Calculated properties

Formula	Space group	System	Method	Result
intermetallic Nb5Re2	R-3m, no. 166	-	PBEsol	density of states within about 0.2 eV of the Fermi level 0.532 states/eV per atom
niobium tungsten oxide NbWO4	Cmmm, no. 65	-	PBEsol+SOC	density of states within about 0.2 eV of the Fermi level 0.478 states/eV per atom
silver vanadium sulfide AgVS2	R3m, no. 160	on the lattice of NaVS2	PBEsol	density of states within about 0.2 eV of the Fermi level 1.000 states/eV per atom; mean Fermi velocity 1.107 10⁵ m/s; spin polarisation near the Fermi level 95.98 %; largest spin moment on one atom 1.790 μB
intermetallic Cu5Al4	I4/mmm, no. 139	-2% uniaxial strain along [100]	WC	density of states within about 0.2 eV of the Fermi level 0.317 states/eV per atom
Fe5Ga3	Cmmm	-	LDA	density of states within about 0.2 eV of the Fermi level 1.054 states/eV per atom; spin polarisation near the Fermi level -52.30 %; largest spin moment on one atom 2.486 μB
Zr3TiC2Sn2	P3m1, no. 156	+3.6% uniaxial strain along [11-20]	mTASK	density of states within about 0.2 eV of the Fermi level 0.372 states/eV per atom
intermetallic InPd4NiSn2	Amm2, no. 38	-	PBEsol	density of states within about 0.2 eV of the Fermi level 0.506 states/eV per atom
intermetallic Mn2Pd3Ni	C2/m, no. 12	-1.6% uniaxial strain along [010]	optPBE-vdW	density of states within about 0.2 eV of the Fermi level 0.666 states/eV per atom; spin polarisation near the Fermi level -33.22 %; largest spin moment on one atom 3.813 μB
intermetallic AgCuSn	I4/mmm, no. 139	-	WC	density of states within about 0.2 eV of the Fermi level 0.325 states/eV per atom
Zr2SiC	P63/mmc, no. 194	on the lattice of Nb2SiC	PBEsol	density of states within about 0.2 eV of the Fermi level 0.343 states/eV per atom
intermetallic NbMoAl6	P4/mmm, no. 123	-4.5% uniaxial strain along [001]	mBEEF	density of states within about 0.2 eV of the Fermi level 0.446 states/eV per atom; energy relative to the unstrained cell 23.90 meV/atom; uniaxial stress, positive in tension -11.46 GPa
intermetallic Ag6ZnGa	P-6m2, no. 187	-	SOGGA11	density of states within about 0.2 eV of the Fermi level 0.342 states/eV per atom